When HfMgN2 (Pnma, #62) is calculated with r²SCAN+rVV10, the theoretical smallest direct gap is 2.094 eV.